Q: What does DFT (r2SCAN) give for CoPt5 (P4/mmm, no. 123)?
A: The lattice constant a is 2.734 Å, the lattice constant c is 11.77 Å, the density is 19.52 g/cm³ and the mean distance to the nearest neighbour is 2.682 Å.

Task: estimate the DFT (r2SCAN) result for wurtzite ZnS (P63mc) (+6.75% shear strain between [0001] and [11-20]).
Answer: mean lattice thermal conductivity at 300 K 30.62 W/(m K), lattice thermal conductivity across the c axis at 300 K 30.72 W/(m K), lattice thermal conductivity along the c axis at 300 K 30.41 W/(m K) and mean lattice thermal conductivity at 300 K with a single isotope of each element 33.38 W/(m K)
Experimentally, unstrained ZnS (phase not stated) has a thermal conductivity of 27 W/(m K) (grade ZnS(m)). Experimentally, unstrained ZnS (wurtzite, P63mc) has a thermal conductivity of 27 W/(m K) (in the basal plane). Experimentally, unstrained ZnS (zincblende, F-43m) has a thermal conductivity of 26.4 W/(m K) (273 K, mineral).

Q: What does hybrid DFT (HSE06) give for magnesium oxide (MgO) (F-43m, no. 216) (keeping the ZnO lattice)?
A: The theoretical smallest direct gap is 5.321 eV.
Experimentally, unstrained MgO (Fm-3m) has a band gap of 7.8 eV (direct).

Task: estimate the DFT (r2SCAN) result for NaBiSe2 (R3m, no. 160).
Answer: theoretical smallest direct gap 1.610 eV